DFT results

TaN (tantalum(III) nitride) [P-6m2] (WC structure, under uniaxial compressive stress along [0001]) was studied in DFT-r2SCAN (remark: past the first instability in r2SCAN), where its distance between the Ta-N neighbours that the load stretches most (at 22% compressive strain) equals 2.123 Å, its distance between the Ta-N neighbours that the load stretches most (at 24% compressive strain) equals 2.124 Å, its distance between the Ta-N neighbours that the load stretches most (at 25% compressive strain) equals 2.135 Å, its distance between the Ta-N neighbours that the load stretches most (at 25.5% compressive strain) equals 2.144 Å and its distance between the Ta-N neighbours that the load stretches most (at 26% compressive strain) equals 2.163 Å.
B2 CdSr was studied in PBEsol + Boltzmann transport with electron-phonon scattering (remark: the same calculation in r2SCAN missed its lab check on Hall coefficients for a constant mean free path), where its ordinary weak-field Hall coefficient at 295 K (negative if electron-like) equals 1.14 ×10⁻¹⁰ m³/C and its phonon-limited Hall mobility at 295 K equals 5.7 cm²/(V s).
Within scalar-relativistic MP2, an isolated Zn⁰–Mo⁰ atom pair (head-on impact, CM-frame energies, lowest electronic state obtained) (remark: not checked against measurements) is found to have a distance of closest approach (at 1 eV) of 2.124 Å, a distance of closest approach (at 3 eV) of 1.925 Å, a distance of closest approach (at 10 eV) of 1.642 Å, a distance of closest approach (at 30 eV) of 1.350 Å, a distance of closest approach (at 100 eV) of 1.065 Å and a distance of closest approach (at 300 eV) of 0.825 Å.
Within HSE06-D3(BJ)//r²SCAN+rVV10, the reaction PH* → P* + H* (decomposition of an adsorbed fragment; the group's H moves to a surface Ge atom that is bonded to its site) bridging neighbouring atoms of two dimers in one row (Si and Si) on otherwise adsorbate-free Si0.5Ge0.5(001) 2×1 surface, epitaxially strained to Si (−2.0%) (2.36 nm² supercell) (remark: not checked against measurements; one random arrangement of the alloy; the reference surface relaxed to a lower form) is found to have a reaction energy of 0.48 eV and a reaction energy (to the product, at the best site found) of -0.25 eV.
Within DFT-r2SCAN, a Zn atom (bonded to 4 O; 3.30 Å from the defect) at an O vacancy (charge +2; the missing O was bonded to 1 Ga and 2 Zn; nearest metals Ga at 1.8 Å, Zn at 2.6 Å, Zn at 3.0 Å, Zn at 3.3 Å and Zn at 3.5 Å) in amorphous In-Ga-Zn oxide (In:Ga:Zn = 1:3:6) (remark: not checked against measurements; a learned potential made the glass; includes a lasting rearrangement of the glass; without the cell's charged background, about 0.2 eV higher per unit of positive charge; with the core hole its sign may differ) is found to have an initial-state Zn 1s binding-energy shift (relative to its element's mean in the defect-free film) of -0.49 eV and an initial-state Zn 1s binding-energy shift (relative to the same atom without the defect) of -0.46 eV.
the second transition state in the aqueous cleavage of the Sn-O bond of Sn(CH3)(OH)2-OSn(OH)2CH3 (a cluster model of a tin-oxo resist) by HF2⁻ (3 further explicit waters, etchant at 1 mol/L, a path on which the metal first binds the new group; at this point: Sn-F forms) was studied in B3LYP-D4/C-PCM, where its Sn-O distance (bond to the leaving group) equals 1.997 Å, its magnitude of the imaginary frequency equals 65 cm-1, its Sn-F distance (forming bond) equals 2.958 Å and its angle between the forming bond and the bond to the leaving group equals 162 degrees.
Al on Pt's site paired with one Pt vacancy in AlPt [P2_13] was studied in DFT-r2SCAN (remark: this method missed its lab check on diffusion in compounds), where its migration barrier equals 2.52 eV and its activation energy of diffusion, formation plus migration (stoichiometric crystal at 300 °C) equals 6.40 eV.
Within rev-vdW-DF2 on r²SCAN+rVV10 geometries, one Kr atom in vitreous Si4O5N2 (deepest energy well in a single cell, centered 3.15 Å from the closest atom of the undisturbed matrix, with a closest contact of 3.20 Å between Kr and O) (remark: not checked against measurements; a learned potential made the glass) is found to have a solution energy (from the free gas, negative if bound) of -0.22 eV.